When Zr12MgCa7O32 (space group Cm) is calculated with DFT-r2SCAN, the net magnetic moment is 0.0 μB per atom.
When La3N2 (space group C2/m) is calculated with r2SCAN+rVV10 (remark: the magnetic order is undecided), the net magnetic moment is 0.3 μB per atom.
When GaY3N2 (space group P6_3/mmc) is calculated with r2SCAN+rVV10, the shear modulus is 75 GPa and the Young's modulus is 185 GPa.
When Al3Nb2 (space group Fdd2) is calculated with DFT-r2SCAN, the net magnetic moment is 0.0 μB per atom.
We ran r2SCAN+rVV10 on the (011) facet of SnAg2Te3 (space group Cc) and found that its surface energy is 0.4 J/m².
When Ti3CBi (space group Cmcm) is calculated with DFT-r2SCAN, the net magnetic moment is 0.0 μB per atom.
When Nb2Co2BaO8 (space group I4_1/acd) is calculated with r2SCAN+U, the bulk modulus is 80 GPa.
When FeMg7Li8Rb8O16 (space group Cm) is calculated with DFT-r2SCAN, the density is 3.65 g/cm³, the energy above competing phases is 47 meV/atom and the cohesive energy is 4.05 eV/atom.
We ran DFT-r2SCAN on TiV3 (space group P4/nmm) and found that its formation energy is 0.0 eV per atom.
We ran r2SCAN, against HSE06's band edges on S_i in β-GaN and found that its defect's donor level, below the conduction-band bottom is 1.84 eV and its defect's deepest level, from the nearer band edge is 1.16 eV.
We ran an optimally tuned hybrid (PBE-based) on BaBe3O4 (space group P-62c) and found that its tuned share of exact exchange at short range is 30.0 % and its spread of the Wannier function that it's tuned on is 1.61 Å².
When GeBrF (space group Pnma) is calculated with DFT-HSE06, the calculated least direct gap is 4.36 eV and the calculated band gap with spin-orbit coupling is 4.16 eV.
When the (0001) facet of In2Hg2S (space group R-3m) is calculated with r2SCAN+rVV10, the surface energy is 0.6 J/m².
We ran DFT-r2SCAN on the (10-1) surface of Nd5Ta2O12 (space group C2/m) and found that its work function is 2.5 eV.
When V_O× in Al2Ge2O7 (space group C2/c) (in the oxygen-rich limit) is calculated with DFT-HSE06, the formation energy is 3.5 eV.
We ran DFT-r2SCAN on the (10-10) facet of PdTi2N (space group P6_3/mmc) and found that its surface energy is 1.8 J/m².